Calculated properties

Ba2SrCl6 (Immm, orthorhombic) / DFT-HSE06 / formation energy: -2.75 eV/atom
GdCuO2, film, in (11-20) orientation,, around 7 Å in thickness, indices relative to the ordered structure's axes, outermost Gd exchanged for La / DFT-r2SCAN / electron affinity: 1.12 eV
Sn5S8Se2 (C2/m, monoclinic), freestanding sheet, N = 2 layers / r2SCAN+D3(BJ) / electron affinity: 5.19 eV
Th5Pb3 (P63/mcm, hexagonal), Zr_Th defect (8-fold site), 1/20 substitution / DFT-PBEsol / substitution energy: 0.03 eV
HfTi3Ge2Si6 (C2) / DFT (LDA) / density of states within about 0.4 eV of the Fermi level: 0.358 states/eV per atom
LaTlSSe (R3m), (11-20) surface, 4.3 Å film / DFT-r2SCAN / electron affinity: 2.21 eV
(110) CsRb4Br5 surface (I4/mmm, tetragonal), 10.4 Å thick film / vdW-DF-C09 / electron affinity: 1.11 eV
Pt5PdCu6 (P2/m, monoclinic) / DFT-r2SCAN / density of states within about 0.4 eV of the Fermi level: 0.934 states/eV per atom